Task: estimate the r2SCAN result for the LiMnH₃ (001) surface [Pmmn, #59].
Answer: surface energy per unit area 0.56 J/m^2

Q: What does r2SCAN give for the Sc₄NiAu₃ (111) surface [P4/mmm, #123] (no spin)?
A: The surface energy per unit area is 1.30 J/m^2.

Q: What does r2SCAN give for the RbNaPbO₃ (111̄) surface [C2/c, #15]?
A: The surface energy per unit area is 0.56 J/m^2.

Task: estimate the r2SCAN result for the Cu₂GaAlTe₄ (102) surface [I4̄, #82].
Answer: surface energy per unit area 0.43 J/m^2

Task: estimate the r2SCAN result for the Fe₁₃Pt₃ (221) surface [Pm3̄m, #221].
Answer: surface energy per unit area 2.42 J/m^2

Task: estimate the r2SCAN result for the K₂NaH₂IO₆·4H₂O (010) surface [P1̄, #2].
Answer: surface energy per unit area 0.32 J/m^2

Task: estimate the r2SCAN+rVV10 result for the NaCuS₂ (102̄) surface [P2₁/c, #14].
Answer: surface energy per unit area 0.40 J/m^2

Task: estimate the r2SCAN result for the Cu₁₃Ga₂ (112) surface [P1̄, #2].
Answer: surface energy per unit area 1.42 J/m^2

Q: What does r2SCAN+rVV10 give for the (10-17) surface of Ho2CTe [R-3m]?
A: The surface energy per unit area is 1.03 J/m^2.

Task: estimate the r2SCAN+rVV10 result for the (021) surface of F [Cmce].
Answer: surface energy per unit area 0.11 J/m^2

Task: estimate the r2SCAN result for the LiCaP (100) surface [Pnma, #62].
Answer: surface energy per unit area 0.95 J/m^2

Q: What does r2SCAN give for the (213) surface of CuPN2 [I-42d] (remark: may be polar)?
A: The surface energy per unit area is 1.61 J/m^2.

Q: What does r2SCAN give for the CoZn₃ (112̄0) surface [P6₃/mmc, #194]?
A: The surface energy per unit area is 1.25 J/m^2.

Task: estimate the r2SCAN result for the MnFeGe (101̄2) surface [P3̄m1, #164].
Answer: surface energy per unit area 1.30 J/m^2

Task: estimate the r2SCAN result for the (101) surface of Ba4Bi2O9 [P-1].
Answer: surface energy per unit area 0.67 J/m^2

Task: estimate the r2SCAN result for the (100) surface of K3SbS4 [I-43m].
Answer: surface energy per unit area 0.27 J/m^2

Q: What does r2SCAN give for the Zr₅N₄ (001) surface [I4/m, #87]?
A: The surface energy per unit area is 1.55 J/m^2.

Task: estimate the r2SCAN result for the Na₂AuBi (530) surface [Cmcm, #63].
Answer: surface energy per unit area 0.40 J/m^2

Q: What does r2SCAN give for the LaNiGe₃ (112) surface [I4mm, #107] (no spin)?
A: The surface energy per unit area is 0.92 J/m^2.

Q: What does r2SCAN give for the Ti₃NbIn₂N₂ (101̄1) surface [P3m1, #156]?
A: The surface energy per unit area is 1.64 J/m^2.

Q: What does r2SCAN give for the Ga₂Ti₅N₃ (011̄5) surface [R3̄m, #166]?
A: The surface energy per unit area is 1.89 J/m^2.

Q: What does r2SCAN give for the CaFeSi₂O₆ hedenbergite (001) surface (remark: perhaps lowered by a distortion)?
A: The surface energy per unit area is 1.15 J/m^2.

Task: estimate the r2SCAN result for the Ti₃Si₂ (100) surface [P4/mbm, #127].
Answer: surface energy per unit area 2.38 J/m^2

Task: estimate the r2SCAN result for the HfCo₂B₂ (103) surface [I4/mmm, #139] (no spin).
Answer: surface energy per unit area 2.87 J/m^2